Simulation summary

- trigonal AlGaInP3 (space group P3m1, #156): DFT (PBEsol) elastic tensor component C13 41.97 GPa, elastic tensor component C33 157.0 GPa, elastic tensor component C44 36.90 GPa, polycrystalline Poisson's ratio ν (Hill average) 0.272, hardness (Vickers, empirical estimate) 6.351 GPa, longitudinal acoustic velocity (polycrystalline average) 5.907 km/s